DFT results

Formula, System, Method, Remark, Result
*CHC(O)CCHCO → *CHC(O)CCHC + *O over Ir(100), -, r2SCAN+rVV10//rev-vdW-DF2, the same calculation in rev-vdW-DF2 missed its lab check, "intrinsic activation energy of the surface step, from the adsorbed reactant 1.07 eV"
*CCCHO → *CHCC + *O over Rh(100), -, RPBE//rev-vdW-DF2, -, "intrinsic activation energy of the surface step, from the adsorbed reactant 1.29 eV"
reaction H2* → 2 H* on Al-terminated θ-CuAl2(001) precovered with 21.9 H per nm², surface cell area 1.46 nm², rev-vdW-DF2, "this method missed its lab check on clean surfaces' barriers; a stray imaginary mode, so a lower structure may lie near; the surface itself rearranges; the layer rearranges into a higher form than its reference, and a lower one may exist", "intrinsic activation energy of the surface step, from the adsorbed reactant 1.38 eV"
the reaction SiFN(CH3)2* → N(CH3)2* + SiF* on Co/Si-terminated CoSi2(110), -, optB88-vdW//rev-vdW-DF2, the same calculation in rev-vdW-DF2 missed its lab check; the surface itself rearranges, "intrinsic activation energy of the surface step, from the adsorbed reactant 0.59 eV"
reaction HfH(NH2)CpCl2* → Hf(NH2)CpCl2* + H* on Hf/N-terminated HfN(100), -, rev-vdW-DF2, this method missed its lab check, "intrinsic activation energy of the surface step, from the adsorbed reactant 0.92 eV"
reaction Ni(dmap)2* → Ni(CH3N(CH3)CH2C(CH3)O)(dmap)* + H* on Al/Ni-terminated NiAl(110) precovered with 4.9 C2H5 per nm², "1.64 nm² cell, dmap: 1-dimethylamino-2-propoxide", r2SCAN+rVV10//rev-vdW-DF2, "the same calculation in rev-vdW-DF2 missed its lab check on clean surfaces' barriers; the barrier may be too high, as the path starts above the reactants' lowest state", "intrinsic activation energy of the surface step, from the adsorbed reactant 1.15 eV; Ea,app (from the gas-phase reactant) 0.33 eV"
reaction Al(dmap)I* → Al(dmap)* + I* on Al-terminated Ni2Al3(10-11), dmap: 1-dimethylamino-2-propoxide, optB88-vdW//rev-vdW-DF2, the same calculation in rev-vdW-DF2 missed its lab check, "intrinsic activation energy of the surface step, from the adsorbed reactant 0.27 eV"
reaction Ti(N(CH3)2)3(Cp)* → Ti(cyclo[CCHCHCHCH])(N(CH3)2)3* + H* on Si-terminated C54-TiSi2(111), -, RPBE//rev-vdW-DF2, "the reactant is unbound in this method, so this means little", "intrinsic activation energy of the surface step, from the adsorbed reactant 1.35 eV"
AlH(CH3)2* → AlH(CH3)* + CH3* step on a mixed Al/Co-terminated CoAl(110) slab carrying 6.6 co-adsorbed Cl per nm², surface cell area 0.91 nm², optB88-vdW//rev-vdW-DF2, "the same calculation in rev-vdW-DF2 missed its lab check on clean surfaces' barriers; the barrier may be too high, as the path starts above the reactants' lowest state; further bonds break past the saddle", "intrinsic activation energy of the surface step, from the adsorbed reactant 0.54 eV; Ea,app (from the gas-phase reactant) -1.45 eV"
elementary step CH2CH* → CH2C* + H* at the Si/Ti-terminated (0001) surface of Ti5Si3, -, rev-vdW-DF2, this method missed its lab check; the program warned about an electronic state, "intrinsic activation energy of the surface step, from the adsorbed reactant 0.82 eV"
the reaction SiH3N(CH3)2* → SiH2N(CH3)2* + H* on Si-terminated IrSi(011) (axes b < a < c) precovered with 7.6 Cl per nm², 1.57 nm² cell, rev-vdW-DF2, "this method missed its lab check on clean surfaces' barriers; it may split as it lands; the layer rearranges into a higher form than its reference, and a lower one may exist", "intrinsic activation energy of the surface step, from the adsorbed reactant 0.43 eV"
reaction Co(CH3N(CH3)CH2CHN(CH3)CH3)Cl* → CoCl* + CH3N(CH3)CH2CHN(CH3)CH3* on Co(0001), -, optB88-vdW//rev-vdW-DF2, the same calculation in rev-vdW-DF2 missed its lab check; an earlier saddle may be higher, "intrinsic activation energy of the surface step, from the adsorbed reactant 0.77 eV"